Simulation summary

DFT-HSE06 predicts that TiGe2F8 [C2/m, #12] has a clamped-ion dielectric permittivity ε(∞) of 2.85, a refractive index of 1.69, a birefringence of 0.124, a sub-gap reflectivity R of 0.066 and an αe of 14.3 Å³ per formula unit.
HSE06 + SOC gives holes in Ba3SrCa2W2O12 [P1, #1] a Seebeck coefficient α for a doping density of 1e+18/cm³ at 900 K of 857 μV K⁻¹, a Seebeck coefficient α for a doping density of 1e+19/cm³ at 900 K of 658 μV K⁻¹, a Seebeck coefficient α for a doping density of 1e+20/cm³ at 900 K of 460 μV K⁻¹ and a Seebeck coefficient α for a doping density of 1e+21/cm³ at 900 K of 263 μV K⁻¹.